DFT results

## TaLaCa2O6 (C2/m)
HSE06+BSE results
remark: doubtful
ground-state direct-exciton binding energy: 0.601 eV
n at 589 nm including e–h interaction: 2.137

## NiTa (P4/nmm), +0.75% (001) biaxial strain
hybrid DFT (HSE06) results
minimum optical phonon frequency ω_min at the Γ point (imaginary modes negative): 144.4 cm^-1

## CoYLa (Immm), +0.8% uniaxial strain parallel to [100]
DFT (r2SCAN) results
average volume per atom: 26.2 Å^3/atom

## CuAl2-type FeGe2, under 9 GPa
hybrid DFT (HSE06) results
remark: doubtful
minimum optical phonon frequency ω_min at the Γ point (imaginary modes negative): 147.9 cm^-1

## MgS (F-43m)
DFT (r2SCAN) results
largest normal-mode wavenumber at the simulation cell's Brillouin-zone center: 346.5 cm^-1

## awaruite (FeNi3), +2.4% (001) biaxial strain
DFT (r2SCAN) results
net magnetization: 1.34 μ_B/atom
experiment: unstrained Fe0.25Ni0.75 (Pm-3m): saturation moment per atom = 1.22 μB (single crystal, 300 K, atomically ordered, volume magnetization)

## SnSi7 (I-42m), -3% (001) biaxial strain
GFN1-xTB (tight binding) results
theoretical bandgap: 0.00 eV

## Mo4RuNb (Cmmm)
DFT (PBEsol) results
isotropic aggregate VP: 6.303 km/s
transverse acoustic velocity vT in polycrystalline form: 3.245 km/s
θD from the mean sound velocity: 435.3 K

## ScYAs (P4/nmm)
DFT (r2SCAN) results
ρ(300 K): 46.1 μΩ cm

## W3Nb2Ta (Amm2)
DFT (r2SCAN) results
a: 4.543 Å
lattice constant b: 4.561 Å
c-axis length: 9.727 Å
density ρ: 15.13 g/cm3
average nearest-neighbor distance: 2.765 Å

## Al2ZrBa3O9 (P-3m1)
optB88-vdW results
E_f: -3.23 eV/atom

## Al5Mn (P-62m)
DFT (PBEsol) results
bulk modulus B0: 121 GPa

## Cu3PS4 (Pmn21), +0.8% biaxial strain in the (001) plane
r2SCAN+D4 results
mean electronic dielectric constant ε∞: 8.643
static refractive index n(0) averaged over directions: 2.940

## NbFePb2O6 (P4/mmm)
DFT (r2SCAN) results
minimum optical phonon frequency ω_min at the Γ point (imaginary modes negative): -152.1 cm^-1

## Cs2SCl4Br2 (I4/mmm)
DFT (PBEsol) results
harmonic mean of the directional hole effective masses: 2.070 m0
Hill shear modulus: 6.63 GPa
Young's modulus (Voigt–Reuss–Hill average): 16.71 GPa
C11: 22.70 GPa
C12: 5.77 GPa

## ZnFr2Te2 (Ibam)
TASK results
theoretical bandgap: 3.46 eV

## zinc-blende BeSe
AFQMC results
cohesion energy: 4.085 eV/atom
experiment: cohesive energy = 725 kJ/mol, or 3.76 eV per atom (heats of formation)

## AgCu3Sr2Te4 (C222)
WC results
remark: doubtful: it includes the strain energy of another functional's geometry
E_f: -0.61 eV/atom

## Mo2HfWS8 (P-6m2)
LDA (VWN) results
theoretical bandgap: 0.00 eV

## MgSbS2Cl (C2/m)
mBEEF results
harmonic mean of the directional hole effective masses: 2.145 m0

## rock-salt GaP (Fm-3m)
DFT (r2SCAN) results
bulk modulus B0: 99 GPa
experiment: GaP (cubic, F-43m): bulk modulus = 89 GPa

## Y2TeSe (R3m), -0.75% uniaxial strain parallel to [11-20]
HSE12s results
density of states N(E) averaged over approximately EF ± 0.2 eV: 0.119 states/eV per atom
strain energy: 0.423 meV atom⁻¹
σ_uniaxial (tensile > 0): -0.692 GPa

## Al4Ti2Zr (I4/mmm)
DFT (r2SCAN) results
average volume per atom: 17.2 Å^3/atom

## AlNi2Mg (P4/mmm)
HISS results
density of states N(E) averaged over approximately EF ± 0.2 eV: 0.330 states/eV per atom
mean Fermi speed: 6.593 10⁵ m/s
Hill shear modulus: 56.46 GPa
Young's modulus (Voigt–Reuss–Hill average): 147.1 GPa
C11: 177.2 GPa
C12: 95.06 GPa

## Li5Ga4 (P-3m1)
DFT (PBEsol) results
density of states N(E) averaged over approximately EF ± 0.2 eV: 0.134 states/eV per atom

## Al3CuNiPt (Amm2)
hybrid DFT (HSE06) results
E_f: -0.59 eV/atom

## Zn2Cd4Ca (I4/mmm)
DFT (r2SCAN) results
density of states N(E) averaged over approximately EF ± 0.2 eV: 0.284 states/eV per atom

## AgCuMgSnTe4 (I-4), +1% uniaxial strain along [001]
r2SCAN+D3(BJ)-ATM results
theoretical bandgap: 0.36 eV

## AlScBa (P4/nmm)
DFT (PBEsol) results
bulk modulus B0: 30 GPa

## FePtAl2 (P4/mmm)
DFT (LDA) results
E_f: -0.79 eV/atom

## TiO (P-6m2)
HISS+SOC results
remark: without LO-TO splitting
top zone-centre optical mode: 564 cm^-1

## ZrHfO4 (P21/m)
PET-OMAD-S (machine-learned potential) results
average volume per atom: 11.5 Å^3/atom